Simulation summary

1. Sn2O3 in P21/c: MS0 calculated band gap 1.41 eV